First-principles data

formula & functional & remark & migration barrier of the pair of substitutional Au and a vacancy on Ir sites [eV] \\
\hline
volume diffusion of Au in fcc Ir & PBEsol & the same calculation in r2SCAN missed its lab check & 2.77 \\